Simulation summary

| crystal | space group | theory | largest lasting moment of a d shell in the paramagnet [μB] | largest instantaneous moment of a d shell [μB] | mass enhancement of the quasiparticles |
|---|---|---|---|---|---|
| IrCo₃ | No. 44 | PBEsol+DMFT | 0.641 | 1.594 | 1.925 |
| HfV₂Se₆ | No. 12 | PBEsol+DMFT | 0.865 | 1.982 | 1.781 |